Calculated properties

ZrSnTe4 (P-3m1) was studied in rVV10, where its DOS near EF (about ±0.4 eV) equals 0.461 states/eV per atom.

A neutral Co-on-Hf antisite in HfCoNiSi2 (C2/m) (30-atom cell) was studied in vdW-DF-cx, where its DOS near EF (about ±0.4 eV) equals 0.656 states/eV per atom, its electron spin polarization in an energy window around EF equals -2.19 %, its total spin moment ms of the cell equals 0.386 μB and its max. atomic spin moment ms equals 0.348 μB.

Within PW91, Cl substituting for C (next to 3 Hf and 3 W) in Hf2W2C3 (R-3m) (1 in 12) is found to have a DOS near EF (about ±0.4 eV) of 0.477 states/eV per atom.

Within DFT-LDA, Nb2GeSe (Imm2) is found to have a DOS near EF (about ±0.4 eV) of 0.322 states/eV per atom.

Cl at the N position (Cl_N) in TiN (1 out of 16) was studied in WC, where its DOS near EF (about ±0.4 eV) equals 0.416 states/eV per atom.

Li2Mg2BiAs (Pmm2) was studied in DFT (PBEsol), where its DOS near EF (about ±0.4 eV) equals 0.135 states/eV per atom.

Within PW91+SOC, B at the C position (B_C) in Nb2CAs MAX phase (25% B doping) is found to have a DOS near EF (about ±0.4 eV) of 0.323 states/eV per atom.

A neutral Si vacancy (V_Si) (next to 1 C) in Si5C (Imm2) (30-atom simulation cell) was studied in DFT (PBEsol), where its DOS near EF (about ±0.4 eV) equals 0.182 states/eV per atom.

Within r2SCAN meta-GGA, In substituting for Sn in SnPbGe2 (Pmm2) (12.5% In) is found to have a DOS near EF (about ±0.4 eV) of 0.189 states/eV per atom.

Within DFT (PBE), rock-salt VC (Fm-3m) is found to have a DOS near EF (about ±0.4 eV) of 0.525 states/eV per atom.

Ta at the Mo position (Ta_Mo) (site 4 of 4) in Pt3IrMo4 (Pmm2) (6.25% Ta doping) was studied in DFT-LDA (remark: doubtful: the average over energy may be far from the value at the Fermi level itself, and can even change the other way), where its DOS near EF (about ±0.4 eV) equals 0.634 states/eV per atom.

In substituting for Al in TiTaAlC (P-3m1) (1 in 8) was studied in optB88-vdW, where its DOS near EF (about ±0.4 eV) equals 0.318 states/eV per atom.

Within LAK, a neutral Cd vacancy (V_Cd) in In2CdPdLi4 (R3m) (32-atom simulation cell) is found to have a DOS near EF (about ±0.4 eV) of 0.318 states/eV per atom.

Ti3NbC2Si2 (Pmm2) was studied in DFT-LDA, where its DOS near EF (about ±0.4 eV) equals 0.657 states/eV per atom.

A neutral Zr vacancy (V_Zr) in Ti2ZrN3 (P-3m1) (24-atom simulation cell) was studied in rSCAN, where its DOS near EF (about ±0.4 eV) equals 0.361 states/eV per atom.

A neutral Nb vacancy (V_Nb) in NbTi2N3 (I4/mmm) (30-atom simulation cell) was studied in DFT (PBEsol), where its DOS near EF (about ±0.4 eV) equals 0.379 states/eV per atom.